Simulation summary

We ran HSE06+D3(BJ) on an O vacancy near the interface of an amorphous HfO2 layer on a MoS2 monolayer (distance to interface 1 = 5.2 Å, in a-HfO2, Hf coordination number 4) (remark: one site in one model; one charge is only metastable; this method missed its lab check) and found that its thermodynamic charge transition level ε(+1/0) relative to the valence band maximum of monolayer MoS2 is 2.58 eV, its transition level below conduction band of monolayer MoS2 (+1/0) is -0.46 eV, its +1/0 CTL referenced to the VBM of amorphous HfO2 is 3.44 eV and its trap level (+1/0) below E_C of a-HfO2 is 2.11 eV.